At the r2SCAN+rVV10 level, InSe (space group C2/m) shows a nearest neighbours (In–Se) of 2.65 Å.